Simulation summary

* initially unpassivated aluminum (110) surface with bromine adsorbed to an areal density of 6.7 atoms/nm², reaction 1/2 Br2(g) → Br(surface), 0.90 nm² slab cell: rev-vdW-DF2//r2SCAN+rVV10 (remark: r2SCAN+rVV10 missed its lab check) mean reaction energy (from zero up to this coverage) -1.96 eV, mean reaction energy (from 4.4 per nm² up to this coverage) -1.91 eV
* pristine monoclinic HfO₂(-111), etch step CH2F2(g) → CH2F (on 1 Hf and 1 O) + F (on 1 Hf) (CH2F2 breaking its C-F bond), 1.31 nm² slab cell: transition-state theory on rev-vdW-DF2//r2SCAN+rVV10 (remark: not checked against measurements) log10 of the rate of crossing the barrier in s⁻¹ (from the gas at 1 Torr, per free site, 25 °C) -8.2, log10 of the rate of crossing the barrier in s⁻¹ (from the gas at 1 Torr, per free site, 250 °C) -4.1, log10 of the rate of crossing the barrier in s⁻¹ (from the gas at 1 Torr, per free site, 600 °C) -1.7, log10 of the rate constant of crossing the barrier in s⁻¹ (from the adsorbed state, 25 °C) -6.3, log10 of the rate constant of crossing the barrier in s⁻¹ (from the adsorbed state, 250 °C) 1.9, log10 of the rate constant of crossing the barrier in s⁻¹ (from the adsorbed state, 600 °C) 6.4